Simulation summary

Formula, System, Theory, Remark, Result
a-Ga-Zn-O (cation ratio Ga:Zn = 1:1), "90 O atoms, undefected host, quenched structure no. 4", r2SCAN meta-GGA, such values missed their lab check; a learned potential made the glass, mean absolute ¹⁷O NQCC (C_Q) over all O nuclei 4.13 MHz; mean absolute ¹⁷O quadrupolar coupling constant C_Q over the 54 sites coordinated by 3 metal atoms 4.99 MHz; mean absolute ¹⁷O quadrupolar coupling constant C_Q over the 36 sites coordinated by 4 metal atoms 2.84 MHz
amorphous InGaZnO4 (cooled at 3 K/ps), "96 O atoms, defect-free, quenched sample 6", r2SCAN meta-GGA, such values missed their lab check; a learned potential made the glass, mean absolute ¹⁷O NQCC (C_Q) over all O nuclei 3.63 MHz; mean absolute ¹⁷O quadrupolar coupling constant C_Q over the 47 sites coordinated by 3 metal atoms 4.74 MHz; mean absolute ¹⁷O quadrupolar coupling constant C_Q over the 49 sites coordinated by 4 metal atoms 2.57 MHz